First-principles data

With PBEsol, we obtain for LaYO<sub>3</sub> (Pmn2<sub>1</sub>, orthorhombic) an energy of mixing from Y2O3 and La2O3 in the Pnma structure of 34.89 meV/atom.
Calculations on La<sub>7</sub>YO<sub>12</sub> (Pm, monoclinic) with PBEsol yield an energy of mixing from Y2O3 and La2O3 in the Pnma structure of 21.93 meV/atom and a hole mass (harmonic mean over directions) of 3.690 m_e.